Calculated properties

BiIrO4 (C2/c)
functional: r²SCAN
rms vibrational amplitude of O in the a direction at 298 K: 0.080 Å
√⟨u_b²⟩ of O at 298 K: 0.087 Å
O c-axis RMS displacement at 298 K: 0.079 Å